DFT results

With r²SCAN+U shifted to the HSE06 gap, we obtain for FeKRb2OF5 [No. 107] a refractive index at 589 nm (across c) of 1.51 and a refractive index at 589 nm (along c) of 1.73.
Calculations on RhZn2Ge [P63/mmc] with r2SCAN yield an elastic constant (C11) of 250 GPa, an elastic constant (C12) of 163 GPa, an elastic constant (C13) of 50.9 GPa, an elastic constant (C33) of 234 GPa and an elastic constant (C44) of 46.0 GPa.